Calculated properties

With r²SCAN, we obtain for Co2Sc2O3S2 [Imm2, orthorhombic] a bulk modulus B of 119 GPa.